Calculated properties

Compound & Space group & Case & Theory & Remark & Result \\
\hline
W diffusion along the Σ7 (0001) twist grain boundary in hcp Ru & - & - & DFT (PBEsol) & the same calculation in r2SCAN missed its lab check & segregation energy from its most stable site in bulk Ru (negative if bound) -0.14 eV \\
the product complex of the gas-phase ligand exchange BBr3 + Al(N(CH3)2)3 → BBr2N(CH3)2 + Al(N(CH3)2)2Br & - & singlet & ωB97X-D3(BJ) & - & B-Br distance (bond that the reaction breaks) 3.86 Å; B-Br Mayer bond order (bond that the reaction breaks) 0.00; Al-N distance (bond that the reaction breaks) 1.96 Å; Al-N Mayer bond order (bond that the reaction breaks) 0.64; B-N distance (bond that the reaction forms) 1.60 Å; B-N Mayer bond order (bond that the reaction forms) 0.88 \\
monoclinic zirconium dioxide & - & Ta at the Zr position next to a H interstitial, charge 0, atom: Ta with 1 H at 1.75 Å and 7 O at 1.96 to 2.31 Å, part of the defect & HSE06 ΔSCF on r2SCAN geometries & such values missed their lab check, which had only other elements; the frozen core may make Ta's shifts 10 to 20% too large & core-level Ta 4f binding-energy shift (relative to Ta on Zr's site at charge +1) -1.13 eV \\
copper iodide & No. 216 & in shear on (111) along [1-10], other stresses relaxed & DFT (r2SCAN) & - & distance between the Cu-I neighbours that the load stretches most (at 38.5% shear strain) 2.729 Å; distance between the Cu-I neighbours that the load stretches most (at 42% shear strain) 2.772 Å; distance between the Cu-I neighbours that the load stretches most (at 43.8% shear strain) 2.786 Å \\
corundum (aluminum oxide) & - & Hf at the Al position next to a vacant O site, charge +1, atom: Hf with 5 O at 1.99 to 2.27 Å, part of the defect & HSE06 ΔSCF on r2SCAN geometries & such values missed their lab check, which had only other elements; the frozen core may make Hf's shifts 10 to 20% too large & core-level Hf 4f binding-energy shift (relative to Hf on Al's site at charge +1) -0.22 eV \\
interstitial H in amorphous In-Hf oxide (In:Hf = 5:1) & - & mean over sites & DD-PBE0 & a learned potential made the glass; not checked against measurements; leaves out levels buried in the valence band, so may be too shallow; some of its traps are shallow in r2SCAN, and may ionise in a larger cell & filled Kohn-Sham defect level relative to the conduction band minimum (charge -1, as a hydroxyl beside two trapped electrons) -1.52 eV \\
wurtzite AlN & P63mc & Zr on Al's site next to a vacancy of N, charge 0, spin 1, about Cs symmetry, nucleus: N with 4 Al at 1.87 to 1.91 Å, 3.56 Å from the atom with the most spin, mean of 2 alike & PBEsol on HSE06 geometries & the sign means little, as η is near 1 & quadrupole coupling eQVzz/h of ¹⁴N -0.14 MHz \\
zinc-blende GaAs & F-43m & Au on Ga's site, net spin 1 μB at charge -1 and 0 μB at charge -2 & HISS & such values missed their lab check & vertical emission energy if radiative (electron capture at charge -1) 0.73 eV; vertical photoionization energy (electron release from charge -2) 1.00 eV; vertical emission energy if radiative (hole capture at charge -2) 0.72 eV; vertical photoionization energy (hole release from charge -1) 0.99 eV \\
6-layer AbACaCAbABcBCaCAbA WS$_{2}$ & - & sites lettered from the bottom, anions in capitals & HSE06 on r2SCAN+rVV10 geometries & not checked against measurements & calculated band gap 1.60 eV \\
hydroxylated m-HfO$_{2}$(-111) (2.3 terminal OH and 2.3 μ-OH per nm²) & - & band of the bend of OH bonded to two Hf (the higher in wavenumber of 2 such; 2 modes per cell) at the reacting site before the step O-H* + MoOCl4 → O-MoOCl3* + HCl, 1.3 nm² cell & rev-vdW-DF2 & such values missed their lab check in r2SCAN+rVV10; other bonds also changed, which the equation doesn't show & harmonic wavenumber (intensity-weighted mean) 1075 cm-1 \\
amorphous phase of In-Ga-Zn-O with 5:1:6 cation stoichiometry & - & H atom (neighbours Ga at 1.62 Å (which has 3 O), In at 2.26 Å (4 O); nearest O at 2.62 and 2.67 Å) at an O vacancy holding one H (charge +1; as H on metal; the missing O was bonded to 3 In and 1 Ga; nearest metals Ga at 1.7 Å, In at 2.4 Å, In at 2.4 Å, In at 2.8 Å and Zn at 3.5 Å) & LAK on r2SCAN geometries & such values missed their lab check, which had only other elements; a learned potential made the glass & quadrupole coupling C_Q of ²H 0.073 MHz; field-gradient asymmetry η 0.11 \\
adsorbate-free Mo(110) & - & band of the bend of CH bonded to two C and two Mo (mixed with the C-C stretch of CH bonded to two C and Mo; skeletal bend at CH bonded to two C and two Mo; the 2nd highest in wavenumber of 3 such; one mode per cell) at the reacting site after the step aniline → NHPh* + H* (aniline dissociates at a bond to H), 1.1 nm² cell & r2SCAN+rVV10 & not checked against measurements; the product may have lower forms & infrared intensity (per cell, field normal to the surface) 0.1 km/mol \\
V_O–S complex near the Al$_{2}$O$_{3}$/GaN(0001) interface & - & 0.8 Å into the amorphous Al2O3 from interface 1, the Ga face, (0001), of GaN against Al2O3 & hybrid DFT (HSE06) & one site in one model; shallow levels aren't counted; includes a wider rearrangement of the stack & stable charge with the Fermi level at the VBM of GaN 2 e; stable charge with the Fermi level at the CBM of GaN 0.00 e \\
polar Pca2₁ HfO$_{2}$ with cation-site fractions of 12.5% Y and 6.25% W & - & stress-free, one quasi-random Hf26Y4W2O64 cell, single domain, axis 1 the long one and 3 along the polarization as counted from fluorite & DFT (r2SCAN) & not checked against measurements & piezoelectric constant d33 -2.2 pm/V; piezoelectric constant d31 -6.7 pm/V; piezoelectric constant d32 -1.6 pm/V; piezoelectric constant d15 -5.2 pm/V; piezoelectric constant d24 6.1 pm/V; piezoelectric constant d33,f of a clamped film (along c) -4.33 pm/V \\
gas-phase dissociation Fe(dmbd)(CO)3⁺ → Fe(CO)3⁺ + dmbd & - & dmbd: 2,3-dimethylbutadiene & ωB97M-V//ωB97X-D3(BJ) & not checked against measurements; far from the other functionals; the double hybrid and the other functionals disagree & dissociation energy at 0 K 1.99 eV \\
the reaction ZnF* → Zn* + F* on Pt(111) & - & - & rev-vdW-DF2 & this method puts whole depositions too far uphill & reaction energy (each species adsorbed separately) 1.16 eV \\
unpassivated IrO$_{2}$(110) surface & - & etch step SF6(g) → 3 F (each on 1 Ir) + SF3 (on 1 O) (SF6 breaking its S-F bond), 1.20 nm² cell & r2SCAN+rVV10 & not checked against measurements; a structure isn't fully relaxed & activation barrier (from the adsorbed state) 0.16 eV; transition-state energy (relative to the separated reactants) -0.53 eV; reverse barrier 3.70 eV; overall barrier (largest rise from any state to a later one) 0.16 eV \\
Al3Hf & I4/mmm & free-standing 0.97 nm diameter [110] nanowire, D022 structure, 24 atoms per repeat, as Al18Hf6, 300 K, current along the wire & PBEsol + non-self-consistent spin-orbit coupling on rescaled r2SCAN geometries & not checked against measurements & ballistic conductance (Fermi level shifted by -0.2 eV) 2.67 G₀; ballistic conductance (Fermi level shifted by -0.1 eV) 3.40 G₀; ballistic conductance (Fermi level shifted by +0.1 eV) 4.02 G₀; ballistic conductance (Fermi level shifted by +0.2 eV) 3.85 G₀ \\
electron-attachment-induced cleavage of vapor-phase ZrCl$_{3}$(NSi$_{2}$H$_{6}$) into neutral ZrCl$_{2}$(NSi$_{2}$H$_{6}$) and the atomic chlorine anion & - & - & CCSD(T)//ωB97X-D3(BJ) & not checked against measurements & thermochemical threshold energy at 0 K 1.48 eV \\
H-passivated Si(111) (one H per top Si) with 1.7 per nm² of supplementary H & - & recoil ejection of H from the surface, kick along the outward normal to the H atom, which has 1 H-Si bond to the surface and is outermost, 1.15 nm² cell at 0 K & DFT (r2SCAN) & Bader's method divides the host's own bonds unreliably & mean Bader charge of the Si bonded to it (before the kick) 0.61 e \\
(101) face of alpha-cristobalite SiO$_{2}$ carrying 4.9 hydroxyls per square nanometre as single silanols & - & Si atom (in C2H7O3Si; bonded to O and 2 C, and to O of the surface) of the adsorbed product of the step O-SiHMe2* + O3 → O-SiMe2(OOOH)* (earlier: SiH2Me2 binds at O-H and loses H as H2), coverage 0.61 per nm² & r2SCAN ΔSCF on r2SCAN+rVV10 geometries & not checked against measurements; the product may have lower forms & core-level Si 2p3/2 binding-energy shift (relative to Si bonded to 2 H and 2 C in gaseous SiH2Me2) 0.87 eV; initial-state part of the Si 2p3/2 shift (relative to Si bonded to 2 H and 2 C in gaseous SiH2Me2) 1.49 eV; final-state (screening) part of the Si 2p3/2 shift (relative to Si bonded to 2 H and 2 C in gaseous SiH2Me2) -0.62 eV \\
Ga-Zn-O in the amorphous phase (Ga:Zn at. ratio 1:5) & - & O atom (bonded to 1 Ga and 3 Zn; 3.87 Å from the defect) at an O vacancy with one H 2.6 Å away (charge -1; as H on metal; the missing O was bonded to 1 Ga and 2 Zn; the metals nearest to the vacant site are Zn at 1.4 Å, Zn at 1.5 Å, Zn at 1.8 Å, Ga at 2.5 Å and Zn at 2.9 Å) & DFT (r2SCAN) & such values missed their lab check; a learned potential made the glass; it may ionize in a larger cell; metals trap two of the electrons, and in HSE06 such forms are almost never as stable as charge +1 & quadrupole coupling C_Q of ¹⁷O 2.97 MHz; field-gradient asymmetry η 0.35 \\
Ga dangling bond back-bonded to three As atoms near the Al$_{2}$O$_{3}$/In$_{0.5}$Ga$_{0.5}$As(110) interface & - & 1.2 Å into the In0.5Ga0.5As from interface 1, the upper (110) face of In0.5Ga0.5As against Al2O3, total charge 0, reaction: Ga• + H2O → Ga-OH + H & RPBE & one path at one site in one model; the released atom ends up bonded, not free; a carrier stays in the bands, so the reacting atoms have another charge; not checked against measurements & forward barrier 0.29 eV; reverse barrier 0.91 eV; reaction energy (final less initial state) -0.62 eV \\
cubic yttria & - & Ge at the Y position next to a H interstitial, charge +1, spin 1/2, on the Y site with 6 O at a mean 2.28 Å, about C1 symmetry, nucleus: O with 1 H at 0.98 Å and 3 Y at 2.25 to 2.38 Å, 3.07 Å from the atom with the most spin & hybrid DFT (HSE06) & this charge is never the stable one & isotropic ¹⁷O hyperfine coupling a -34.7 MHz; axial ¹⁷O hyperfine coupling b (A∥ = a + 2b) -10.8 MHz; quadrupole coupling eQVzz/h of ¹⁷O -7.32 MHz; field-gradient asymmetry η 0.04; net spin on the atom (in its Voronoi cell) 0.059 electrons; net s spin on the atom (in its PAW sphere) 0.004 electrons \\
α-AlF$_{3}$(01-12) at the hexacoordinated surface site & - & reaction Al* + 3 F* + Hacnac(g) → Al vacancy + AlF2(acnac)(g) + HF(g) (acnac = 4-iminopent-2-en-2-olate) at a top Al atom (originally bonded to 6 F), 1.92 nm² cell & r2SCAN+rVV10 & this method missed its lab check on which materials etch & overall reaction energy per atom removed 4.68 eV \\
amorphous phase of In-Ga-Zn-O with 1:4:1 cation stoichiometry & - & O atom (neighbours Ga at 1.86 Å (which has 4 O), Ga at 1.86 Å (4 O), Ga at 2.08 Å (5 O), Zn at 2.38 Å (4 O); 3.11 Å from the defect) at an O vacancy holding one H (charge -1; as H on metal; the missing O was bonded to 1 In, 1 Ga and 1 Zn; nearest metals Zn at 2.2 Å, Ga at 2.2 Å, In at 2.5 Å, Ga at 2.8 Å and Zn at 3.1 Å) & DFT (r2SCAN) & such values missed their lab check; a learned potential made the glass; it may ionize in a larger cell; metals trap two of the electrons, and in HSE06 such forms are almost never as stable as charge +1 & quadrupole coupling C_Q of ¹⁷O -2.86 MHz; field-gradient asymmetry η 0.70 \\
conversion of [Zr(OH)$_{2}$(H$_{2}$O)$_{6}$]²⁺ to [Zr(C$_{10}$H$_{14}$N$_{2}$O$_{8}$)(H$_{2}$O)$_{2}$]²⁺ in water with uptake of one C$_{10}$H$_{16}$N$_{2}$O$_{8}$ and loss of 6 H$_{2}$O & - & ligand, in any protonation state: ethylenediaminetetraacetate & r2SCAN-D4/SMD//B3LYP-D4 with 12 explicit outer waters & not checked against measurements, and ωB97M-V/SMD's mean absolute error on binding constants is 2.5 log units; a species often fell apart among outer waters & log10 of the equilibrium constant at 25 °C 14.4 \\
rhombohedral LAO & No. 167 & vanadium at the Al position, net spin 2 μB at charge 0 and 3 μB at charge -1 & HSE06 + one-dimensional multiphonon theory & such values missed their lab check badly, and real capture can be far faster & direct multiphonon capture cross-section at 300 K (electron capture at charge 0) 9e-17 cm²; direct multiphonon capture cross-section at 150 K (electron capture at charge 0) 1.3e-16 cm²; direct multiphonon capture cross-section at 450 K (electron capture at charge 0) 7.1e-17 cm²; direct multiphonon capture coefficient at 300 K (electron capture at charge 0) 1.4e-09 cm³/s; activation energy of the capture cross-section near 300 K (electron capture at charge 0) -0.01 eV \\
Cd-doped wurtzite ZnO with Cd on 8.33% of cation sites & - & (0001) film at -3% biaxial strain, one quasi-random Zn44Cd4O48 cell, uniform polarization reversal through the layered hexagonal structure & r2SCAN+rVV10 & - & mean travel of the anions relative to the cations 1.467 Å; effective charge of an anion over its travel -1.93 e \\
Ga-Zn-O in the amorphous phase (Ga:Zn at. ratio 2:1) & - & Ga atom (bonded to 4 O at 1.80 to 1.91 Å), defect-free, quenched sample 6 & DFT (r2SCAN) & such values missed their lab check; a learned potential made the glass & quadrupole coupling C_Q of ⁷¹Ga 18.3 MHz; field-gradient asymmetry η 0.53 \\
bulk ZnO (P63mc) in which hafnium occupies 6.25% of the zinc positions (impurity density 2.6×10²¹ cm⁻³) & - & periodic array of neutral dopants, at the undoped r2SCAN lattice, site symmetry 3m, no spin-orbit coupling & HSE06 on r2SCAN geometries & not checked against measurements; another form is close in energy, and other methods may prefer it & dopant scattering potential for electrons (rms matrix element times cell volume, between states 0.60 Å⁻¹ apart and 1.05 eV from the band edge) 52 eV Å³ \\
bare, unpassivated (10-10) GaN & - & Cl atom (bonded to Si, and to Ga of the surface) of intact adsorbed SiMe3Cl, coverage 1.01 per nm² & r2SCAN on r2SCAN+rVV10 geometries & at best metastable, as a reacted form is lower & Bader charge of Cl (ground state) -0.73 e; Bader charge of Cl (with the core hole, counting its charge) -0.03 e; adsorbate's gain of Bader electrons with the core hole (which overstates the charge transfer) 0.16 \\